formula	case	functional	remark	result
HiPr-amd adsorbed on Al/Cu-terminated θ-CuAl2(101)	HiPr-amd: N,N'-diisopropylacetamidine	optB88-vdW//rev-vdW-DF2	the same calculation in rev-vdW-DF2 missed its lab check	E_ads (negative if bound) -1.53 eV; reaction energy to form it from the gases CH4, NH3 and H2 5.10 eV
AsH3(ads) on clean Pd(111)	undissociated, 0.95 molecules/nm²	rev-vdW-DF2	the same calculation in r2SCAN+rVV10 missed its lab check; at best metastable, as a reacted form is lower in r2SCAN+rVV10	adsorption energy E_ads (negative = exothermic) -1.19 eV
SiHMe3 adsorbed on α-cristobalite SiO2(101) with 4.9 F per nm²	undissociated, 0.61 molecules/nm²	HSE06-D3//r²SCAN+rVV10	not checked against measurements	adsorption energy E_ads (negative = exothermic) -0.46 eV
adsorbed MoO2Cl2 on Mo(321) with preadsorbed CO at 7.2 per nm²	cell cross-section 1.11 nm^2	r²SCAN+rVV10//rev-vdW-DF2	the same calculation in rev-vdW-DF2 missed its lab check on clean surfaces; the layer rearranges into a higher form than its reference, and a lower one may exist; it may split as it lands	E_ads (negative if bound) -4.75 eV
Hf(NMe2)4 adsorbed on GaN(0001), with three F for every four top Ga atoms	undissociated, 0.95 molecules/nm²	r²SCAN+rVV10	not checked against measurements; partly dissociated, with a bond stretched by over 18%; the slab has an unscreened polarization field; a bond of the surface opens	adsorption energy E_ads (negative = exothermic) -5.23 eV
NiCp(NO) adsorbed on Al/Ni-terminated NiAl(110) precovered with 12.8 Al per nm²	cell cross-section 0.94 nm^2	optB88-vdW//rev-vdW-DF2	the same calculation in rev-vdW-DF2 missed its lab check on clean surfaces; the surface itself rearranges	E_ads (negative if bound) -3.58 eV
HNMe2 adsorbed on bare anatase TiO2(001)	undissociated, 0.78 molecules/nm²	rev-vdW-DF2//r²SCAN+rVV10	the real surface's reconstruction is left out; the surface is metastable, as it has a lower form; a bond of the surface opens	adsorption energy E_ads (negative = exothermic) -1.88 eV
SiMe2(NMe2)2 adsorbed on bare wurtzite ZnO(10-10)	undissociated, 0.75 molecules/nm²	ωB97M-V//r²SCAN+rVV10	not checked against measurements	adsorption energy E_ads (negative = exothermic) -2.18 eV
AsH3 adsorbed on bare hexagonal La2O3(0001)	undissociated, 0.83 molecules/nm²	rev-vdW-DF2//r²SCAN+rVV10	not checked against measurements	adsorption energy E_ads (negative = exothermic) -0.30 eV
MoF6 on clean β-Si3N4(0001)	undissociated, 0.67 molecules/nm²	RPBE-D3//r²SCAN+rVV10	not checked against measurements; partly dissociated, with a bond stretched by over 18%; the gap nearly closes, so it's sensitive to the cell and method; the surface is metastable, as it has a lower form; at best metastable, as a reacted form is lower in r2SCAN+rVV10	adsorption energy E_ads (negative = exothermic) -1.51 eV
cyclo[C(CHCH3)CHCHCHCH] adsorbed on Al-terminated Ni2Al3(10-11)	-	rev-vdW-DF2	this method missed its lab check	E_ads (negative if bound) -2.86 eV; formation energy w.r.t. CH4(g) + H2(g) 5.42 eV
PH3 adsorbed on bare TiC(100)	coverage 0.82 per nm², intact	RPBE	the same calculation in r2SCAN+rVV10 missed its lab check; at best metastable, as a reacted form is lower in r2SCAN+rVV10	adsorption energy E_ads (negative = exothermic) -0.20 eV